Computed values

At the PySCF (B3LYP-D4) level, a system of composition (HF)(HCl)4 shows a binding per molecule of 15.9 kJ/mol, a share of the interaction beyond pairs of 33.4 % and a hold on the loosest molecule of 34.9 kJ/mol.
At the counterpoise-corrected MP2/CBS with CCSD(T) correction for pairs and strains level, (HF)2(HCl)2(HBr) shows a binding per molecule of 15.3 kJ/mol.
According to PySCF (B3LYP-D4), a system of composition (HF)(HCl)3(H2O) has a binding per molecule of 23.3 kJ/mol, a share of the interaction beyond pairs of 33.3 % and a largest H-F stretch of 5.66 pm.
At the PySCF (B3LYP-D4) level, a system of composition (HF)2(HCl)2(H2S) shows a binding per molecule of 21.9 kJ/mol, a share of the interaction beyond pairs of 31.7 % and a largest H-F stretch of 4.45 pm.